We ran LDA on a 2D form of monoclinic ordered SnS$_{0.5}$Se$_{1.5}$ (P2/m) (1 ML) and found that its computed energy band gap is 0.72 eV.

We ran PBEsol on a (110) surface slab of KNa$_{2}$P (~8 Å thick, indexed on the ordered crystal's axes, outermost Na replaced by In) and found that its computed energy band gap is 0.00 eV.

When the (110) face of tetragonal ordered Ag$_{2}$Te$_{0.5}$Se$_{2.5}$ (I4/m) (film 18.5 angstroms in thickness) is calculated with HSE06, the computed energy band gap is 0.00 eV.

When the (11$\bar{2}$0) face of rhombohedral Ti$_{4}$CuAl$_{3}$ (R3m) (film 7.1 angstroms in thickness) is calculated with HSE06, the computed energy band gap is 0.00 eV.

When the (100) face of tetragonal ordered In$_{0.6}$Ga$_{0.4}$Te (I4/mmm) (film 8.6 angstroms in thickness) is calculated with HSE12, the computed energy band gap is 0.00 eV.

We ran PBEsol on monoclinic Ni$_{7}$RhPd$_{2}$ (C2) and found that its computed energy band gap is 0.00 eV.

We ran r2SCAN+rVV10 on the (11$\bar{2}$0) face of trigonal CoCu$_{3}$Al$_{6}$ (P3m1) (film 6.1 angstroms in thickness) and found that its computed energy band gap is 0.00 eV.

When the (11$\bar{2}$0) face of trigonal CaBi$_{2}$O$_{6}$ (P$\bar{3}$1m) (film 11.1 angstroms in thickness) is calculated with HISS, the computed energy band gap is 3.10 eV.

When tetragonal K$_{2}$ZnF$_{4}$ (I4/mmm) is calculated with PBEsol, the computed energy band gap is 4.32 eV.

We ran HSE06 on a (001) surface slab of HfNb$_{2}$Ge (~8 Å thick, indexed on the ordered crystal's axes, outermost Nb replaced by V) and found that its computed energy band gap is 0.00 eV.

We ran LDA on Ba4In4AsP3 (Pm) and found that its computed energy band gap is 0.00 eV.

When the (110) surface of Pd2B (Pnnm) (13.8 Å film) is calculated with MGGAC, the computed energy band gap is 0.00 eV.

When a 2D form of monoclinic ZrVSe$_{4}$ (P2/m) (number of layers: 2) is calculated with HSE06+D3(BJ), the computed energy band gap is 0.00 eV.

We ran HISS on the (010) face of monoclinic Bi$_{3}$SbTe$_{6}$ (P2$_{1}$/m) (film 8.6 angstroms in thickness) and found that its computed energy band gap is 1.40 eV.

When the (11$\bar{2}$0) face of trigonal Hf$_{2}$S (P$\bar{3}$m1) (film 6.8 angstroms in thickness) is calculated with r²SCAN, the computed energy band gap is 0.00 eV.

We ran r²SCAN on the (100) surface of Hf3Si (I4/mmm) (8.2 Å film) and found that its computed energy band gap is 0.00 eV.

When monoclinic Fe$_{2}$Co$_{5}$ (C2/m) is calculated with r²SCAN, the computed energy band gap is 0.00 eV.

When the (110) face of tetragonal CaTi$_{2}$Ir$_{3}$ (P4/mmm) (film 8.6 angstroms in thickness) is calculated with HSE06, the computed energy band gap is 0.00 eV.

When the (001) face of monoclinic Hf$_{2}$V$_{2}$C$_{3}$ (C2/m) (film 10.0 angstroms in thickness) is calculated with HISS, the computed energy band gap is 0.00 eV.

When orthorhombic Cs$_{4}$Mg$_{2}$Cd$_{2}$SbAs$_{3}$ (Fmm2) is calculated with HSE06, the computed energy band gap is 1.14 eV.

When the (101) face of tetragonal CoNi$_{4}$Cu (P4/mmm) (film 9.6 angstroms in thickness) is calculated with HSE06, the computed energy band gap is 0.00 eV.

We ran HSE06 on orthorhombic Pu$_{2}$RuOsB$_{8}$ (Amm2) (remark: not the ground state) and found that its computed energy band gap is 0.00 eV.

When a (010) film of LaPTe (about 8 Å thick (on the ordered crystal's own axes), with Se for the outermost Te) is calculated with HSE06, the computed energy band gap is 0.41 eV.

When the (11$\bar{2}$0) face of hexagonal Mg$_{4}$Pd$_{2}$GaAl (P$\bar{6}$m2) (film 8.8 angstroms in thickness) is calculated with HSE06, the computed energy band gap is 0.00 eV.